1. rhombohedral Pt4GeTe5 in R-3m: v2-sregTM density of states within about 0.2 eV of the Fermi energy 0.477 states/eV per atom
2. monoclinic hafnium nickel silicide (HfNi3Si4) in Pm, -1.5% (010) biaxial strain: HSE06 density of states within about 0.2 eV of the Fermi energy 0.275 states/eV per atom